LDA predicts that the Cu-Au-Al compound CuAu2Al2 (space group P-3m1, no. 164) has a magnetization M of 0.00 Bohr magnetons per atom.